DFT results

1. B12H18N2Na2 (P-3m1, #164): r2SCAN+rVV10 out-of-plane distance between a layer's outermost nuclei 8.19 Å, strain ε of the layer when freed from the bulk 1.4 %, centre-to-centre layer separation in the crystal 7.07 Å, min. interlayer contact length 2.30 Å
2. cubic BaO3Ti (Pm-3m, #221), migration of the Ba interstitial, ion charge: 2, path: the easiest that leads in all three directions: r2SCAN on a learned potential's paths migration barrier E_m for 3D percolation 0.78 eV
3. La2O2Te (I4/mmm), Zr on La's site, in the growth that favours it most: r2SCAN with HSE06 band edges E_f(q = +1, E_F = E_VBM) -1.06 eV, E_f(q = 0, E_F = E_VBM) 0.77 eV, E_f(q = -1, E_F = E_VBM) 3.50 eV
4. B6Ca3Rh8 (Fmmm, #69), Zn at infinite dilution: r2SCAN (remark: it replaces B) enthalpy of dissolution per solute atom at saturation 0.79 eV, volume change of the host lattice 9.4 Å³ per solute atom
5. double perovskite MgMoO6Sr2 (I4/m, #87), F substitutional on O, Wyckoff site 8h, x = 0.22, y = 0.29, z = 0, growth conditions giving the lowest defect formation energy: r2SCAN with HSE06 band edges (remark: further charges may be stable) E_f(q = +1, E_F = E_VBM) -2.71 eV, E_f(q = 0, E_F = E_VBM) 0.17 eV
6. Al7Co2Mn2 (C2/m, #12), Ru at infinite dilution: r2SCAN (remark: it replaces Co) enthalpy of dissolution per solute atom at saturation 0.31 eV, volume change of the host lattice 4.9 Å³ per solute atom, μ_solute 0.1 Bohr magnetons
7. kyawthuite (BiO4Sb), native O interstitial, in the growth limit that most favours this defect: r2SCAN with HSE06 band edges E_f(q = -2, E_F = E_VBM) 8.91 eV
8. Zr3O3N2 (Cmcm), Al on Zr's site, site 4c at 0 0.19 0.25, in the growth that favours it most: r2SCAN with HSE06 band edges (remark: further charges may be stable) E_form (E_F at midgap) 2.38 eV
9. BaSb2O6 (P-31m), Cl on O's site, in the growth that favours it most: r2SCAN with HSE06 band edges E_form (E_F at midgap) 0.98 eV
10. InAlSb2 (R3m), Sb on Al's site, in the growth that favours it most: r2SCAN+rVV10 with HSE06 band edges E_form (E_F at midgap) 1.43 eV
11. (11-20)-oriented CdCl6K4 surface (R-3c, #167), 2 K termination above 2 Cl: r2SCAN+rVV10 vertical relaxation of surface potassium (negative towards the centre of the slab) -0.27 Å
12. fischesserite Ag3AuSe2, native Se interstitial, in the growth limit that most favours this defect: r2SCAN with HSE06 band edges (remark: further charges may be stable) E_f(q = 0, E_F = E_VBM) 1.10 eV